Computed values

r2SCAN gives Mg3Ni7B2 in R-3m a formation energy from the elements of -0.3 eV/atom. RPBE gives Os(0001), 90 °C, 10000 Pa (remark: counted from water less hydrogen) an energy of O* of -0.02 eV. r2SCAN gives NiGa2 in Fm-3m a volume of 15 Å³ per atom. HSE06 gives Cs2SeBr6 in Fm-3m a theoretical VBM–CBM gap of 2.5 eV. r2SCAN+rVV10 predicts that NbCu3Te2S2 in Cmm2 has a total magnetic moment per atom of 0.0 μB per atom. r2SCAN predicts that HoRu3C in Pm-3m has a ρ of 11.36 g cm⁻³, an energy above the convex hull of competing phases of -15 meV/atom and a Fermi-level density of states of 0.43 per eV per atom. r2SCAN+rVV10 predicts that Tl3TaSe4 in I-43m has a ρ of 7.55 g cm⁻³, an energy above the convex hull of competing phases of -40 meV/atom and a crystal binding energy relative to isolated atoms of 3.95 eV/atom. PySCF (B3LYP, small basis) gives (dimethylamino)trimethylsilane (DMATMS) at 140 °C a transition-structure energy on the oxide substrate of 0.54 eV, an oxide-surface reaction energy of -0.76 eV and a log₁₀ of the selectivity S for oxide of 12.1.